Computed values

Compound  Space group  Method  Result
Hf2Ir6C  Fm-3m, No. 225  OFR2  calculated bandgap energy 0.00 eV
Li2N3Br  P4/mbm, No. 127  DFT-LDA  calculated minimum vertical band gap 3.278 eV
LuScIn4S8  C2/m, No. 12  DFT (PBEsol)  formation energy from the elements -1.02 eV atom⁻¹
Al3Ga5P3As4Sb  Pm  PET-OMat-S+D3(BJ) (machine-learned potential)  Hill-averaged shear modulus GH 39.64 GPa; Hill Young's modulus EH 100.0 GPa; Γ-point frequency of the computational cell's topmost phonon branch 444.8 cm⁻¹; energy of mixing ΔE_mix (reference states: Ga8P3As4Sb and Al8P3As4Sb, both in space group Pm) 5.546 meV per atom; νH 0.262; hardness (Vickers, empirical estimate) 5.985 GPa